First-principles data

A silicon–carbon divacancy ($\mathrm{V_{Si}}$–$\mathrm{V_{C}}$) in 4H-silicon carbide (on the hexagonal site of C and the quasi-cubic site of Si, net spin 0 μB at charge -2 and 1 μB at charge -3) was studied in r2SCAN (remark: one charge would lose its carrier to a band; such values missed their lab check), where its emission width at 0 K (hole capture at charge -3) equals 0.33 eV.
An Ag dopant on a Hf site ($\mathrm{Ag_{Hf}}$) in m-hafnia (net spin 1 μB at charge 0 and 0 μB at charge -1) was studied in DD-r²SCAN (remark: one charge is never the lowest (negative U); such values missed their lab check), where its emission width at 0 K (electron capture at charge 0) equals 0.57 eV.
Within r2SCAN, a Zn-vacancy complex ($\mathrm{V_{Si}}$–$\mathrm{Zn_{Si}}$) in silicon (net spin 0 μB at charge 0 and 1 μB at charge -1) (remark: it has rearranged away from the named sites; such values missed their lab check) is found to have an emission width at 0 K (hole capture at charge -1) of 0.06 eV.
Interstitial Ir in beta-Si3N4 [P63/m] (net spin 2 μB at charge +1 and 1 μB at charge 0) was studied in HSE06 (remark: such values missed their lab check), where its emission width at 0 K (electron capture at charge +1) equals 0.40 eV and its emission width at 0 K (hole capture at charge 0) equals 0.48 eV.